Calculated properties

r²SCAN predicts that trigonal PdGeIrO6 (#163) has a ΔHf of -0.97 eV atom⁻¹.
r²SCAN gives monoclinic In5Ni2Zr2Hf2 (#10) a ΔHf of -0.43 eV atom⁻¹.